Simulation summary

triclinic VPO₅H (P1̄, no. 2)
functional: r²SCAN+U
density ρ: 3.20 g cm⁻³
energy above the lowest-energy combination of other phases: 11 meV/atom

cesium silver antimony chloride double perovskite
functional: rev-vdW-DF2
density ρ: 3.87 g cm⁻³
energy above the lowest-energy combination of other phases: -9 meV/atom

Zr2NiSi (P21/m)
functional: r2SCAN meta-GGA
density ρ: 6.40 g cm⁻³
energy above the lowest-energy combination of other phases: 47 meV/atom
cohesive energy Ec: 5.90 eV atom⁻¹
Fermi-level density of states: 0.81 per eV per atom

tetragonal Ni₄ZrP₂ (P4₂/mnm, no. 136)
functional: r2SCAN meta-GGA
density ρ: 7.65 g cm⁻³
energy above the lowest-energy combination of other phases: -19 meV/atom
cohesive energy Ec: 5.27 eV atom⁻¹
Fermi-level density of states: 0.82 per eV per atom